* Co7Cu (C2/m): DFT-PBEsol volume 10.6 A^3/atom
* SnGeSb2TeSe4 (Cm): HSE06@PBE (remark: doubtful: the step to a band edge, which was taken from another method's bands, may not hold here) calculated bandgap energy 0.21 eV